First-principles data

1. transition-state structure for H diffusing into RuAl(110) (Al/Ru termination), 1.3 H atoms/nm², between its most stable site up to 2.15 Å deep and that 2.15 to 4.3 Å deep: rev-vdW-DF2 vibrational frequency of H in the fixed host (lower of two modes across the path) 1296 cm⁻¹, vibrational frequency of H in the fixed host (higher of two modes across the path) 1567 cm⁻¹
2. H absorbed interstitially just under the (100) surface of W, 1.2 H atoms/nm², most stable site 2.15 to 4.3 Å deep: rev-vdW-DF2 vibrational frequency of H in the fixed host (lowest of three modes) 1123 cm⁻¹, vibrational frequency of H in the fixed host (middle of three modes) 1436 cm⁻¹, vibrational frequency of H in the fixed host (highest of three modes) 1603 cm⁻¹